Q: What does DFT-r2SCAN give for Fe3Ni5 (space group Cmmm)?
A: The mean Bader basin volume (Fe) is 10.5 Å³ and the mean Bader basin volume (Ni) is 11.3 Å³.

Q: What does r2SCAN+U+rVV10 give for Cs3FeBr5 (space group I4/mcm)?
A: The mean Bader basin volume (Cs) is 38.6 Å³, the mean Bader basin volume (Fe) is 14.4 Å³ and the mean Bader basin volume (Br) is 42.6 Å³.

Task: estimate the DFT-r2SCAN result for Mg6Pd5In (space group Immm).
Answer: mean Bader basin volume (Mg) 5.7 Å³, mean Bader basin volume (Pd) 27.6 Å³ and mean Bader basin volume (In) 27.1 Å³

Task: estimate the r2SCAN+rVV10 result for C16H16BrNO (space group P21).
Answer: mean Bader basin volume (C) 10.2 Å³, mean Bader basin volume (H) 6.4 Å³, mean Bader basin volume (O) 17.4 Å³, mean Bader basin volume (N) 14.4 Å³ and mean Bader basin volume (Br) 34.2 Å³

Task: estimate the DFT-r2SCAN result for Rb2AsF5 (space group Cmcm).
Answer: mean Bader basin volume (Rb) 24.6 Å³, mean Bader basin volume (As) 14.9 Å³ and mean Bader basin volume (F) 15.3 Å³

Q: What does r2SCAN+rVV10 give for C15H12CrN2O2S2 (space group P-1)?
A: The mean Bader basin volume (N) is 15.9 Å³, the mean Bader basin volume (H) is 6.5 Å³, the mean Bader basin volume (Cr) is 8.6 Å³, the mean Bader basin volume (C) is 10.5 Å³, the mean Bader basin volume (O) is 20.3 Å³ and the mean Bader basin volume (S) is 19.4 Å³.

Task: estimate the DFT-r2SCAN result for NiInSb (space group F-43m).
Answer: mean Bader basin volume (Ni) 14.7 Å³, mean Bader basin volume (In) 19.4 Å³ and mean Bader basin volume (Sb) 26.1 Å³

Task: estimate the r2SCAN+rVV10 result for Rb2NaIn3Br6 (space group C2/m).
Answer: mean Bader basin volume (Rb) 28.7 Å³, mean Bader basin volume (Na) 10.1 Å³, mean Bader basin volume (In) 33.1 Å³ and mean Bader basin volume (Br) 42.6 Å³

Q: What does DFT-r2SCAN give for ordered Cd0.5Zn0.5S (space group Pmn21)?
A: The mean Bader basin volume (Cd) is 19.8 Å³, the mean Bader basin volume (Zn) is 13.6 Å³ and the mean Bader basin volume (S) is 27.9 Å³.

Q: What does DFT-r2SCAN give for ordered Sr0.5Ca0.5ZnGa (space group P-3m1)?
A: The mean Bader basin volume (Sr) is 21.1 Å³, the mean Bader basin volume (Ca) is 13.3 Å³, the mean Bader basin volume (Zn) is 23.2 Å³ and the mean Bader basin volume (Ga) is 27.4 Å³.

Task: estimate the DFT-r2SCAN result for TaNb2Rh (space group P42/mmc).
Answer: mean Bader basin volume (Ta) 16.3 Å³, mean Bader basin volume (Nb) 15.3 Å³ and mean Bader basin volume (Rh) 21.1 Å³

Q: What does DFT-r2SCAN give for Mg6Sn2Ge (space group Immm)?
A: The mean Bader basin volume (Mg) is 7.9 Å³, the mean Bader basin volume (Sn) is 59.5 Å³ and the mean Bader basin volume (Ge) is 52.6 Å³.

Task: estimate the DFT-r2SCAN result for La6ReO12 (space group R-3).
Answer: mean Bader basin volume (La) 18.9 Å³, mean Bader basin volume (Re) 10.0 Å³ and mean Bader basin volume (O) 15.0 Å³

Q: What does DFT-r2SCAN give for Ba6PdAg2N (space group P21/c)?
A: The mean Bader basin volume (Ba) is 34.4 Å³, the mean Bader basin volume (Pd) is 40.1 Å³, the mean Bader basin volume (Ag) is 51.4 Å³ and the mean Bader basin volume (N) is 21.1 Å³.

Q: What does r2SCAN+rVV10 give for Pb3TcO6 (space group Cmc21)?
A: The mean Bader basin volume (Pb) is 23.1 Å³, the mean Bader basin volume (Tc) is 12.2 Å³ and the mean Bader basin volume (O) is 15.9 Å³.

Q: What does DFT-r2SCAN give for KFeIrP2 (space group I-4m2)?
A: The mean Bader basin volume (K) is 20.3 Å³, the mean Bader basin volume (Fe) is 11.6 Å³, the mean Bader basin volume (Ir) is 20.7 Å³ and the mean Bader basin volume (P) is 23.0 Å³.

Q: What does DFT-r2SCAN give for Mo3Ni3C (space group Fd-3m)?
A: The mean Bader basin volume (Mo) is 13.2 Å³, the mean Bader basin volume (Ni) is 11.2 Å³ and the mean Bader basin volume (C) is 9.7 Å³.

Task: estimate the r2SCAN+U result for Ba4La2Cu2O9 (space group P-4n2).
Answer: mean Bader basin volume (Ba) 24.1 Å³, mean Bader basin volume (La) 18.1 Å³, mean Bader basin volume (Cu) 10.4 Å³ and mean Bader basin volume (O) 14.4 Å³

Task: estimate the DFT-r2SCAN result for CsTl(HF2)2 (space group I422).
Answer: mean Bader basin volume (Cs) 33.0 Å³, mean Bader basin volume (Tl) 30.9 Å³, mean Bader basin volume (H) 0.9 Å³ and mean Bader basin volume (F) 17.1 Å³

Q: What does DFT-r2SCAN give for LaMoO4Cl (space group P21/c)?
A: The mean Bader basin volume (La) is 18.4 Å³, the mean Bader basin volume (Mo) is 9.9 Å³, the mean Bader basin volume (O) is 14.2 Å³ and the mean Bader basin volume (Cl) is 27.6 Å³.

Q: What does r2SCAN+U give for Pb3PuO6 (space group R-3)?
A: The mean Bader basin volume (Pb) is 23.2 Å³, the mean Bader basin volume (Pu) is 14.0 Å³ and the mean Bader basin volume (O) is 14.8 Å³.

Q: What does DFT-r2SCAN give for MgAg6Al2 (space group C2/c)?
A: The mean Bader basin volume (Mg) is 6.1 Å³, the mean Bader basin volume (Ag) is 20.6 Å³ and the mean Bader basin volume (Al) is 11.2 Å³.

Q: What does r2SCAN+rVV10 give for Ba6AuAs2P (space group P21/c)?
A: The mean Bader basin volume (Ba) is 33.7 Å³, the mean Bader basin volume (Au) is 52.3 Å³, the mean Bader basin volume (As) is 50.5 Å³ and the mean Bader basin volume (P) is 43.4 Å³.

Task: estimate the DFT-r2SCAN result for Hf2PdSb (space group P21/m).
Answer: mean Bader basin volume (Hf) 15.6 Å³, mean Bader basin volume (Pd) 24.1 Å³ and mean Bader basin volume (Sb) 27.5 Å³